When ZnAc₂O₄ (I4/mmm, tetragonal) (-0.5% biaxial strain in the (001) plane) is calculated with DFT-r2SCAN, the m_h* (harmonic average over directions) is 0.699 m₀, the energy relative to the unstrained structure is 0.676 meV per atom and the average in-plane stress (tensile positive) is -1.312 GPa.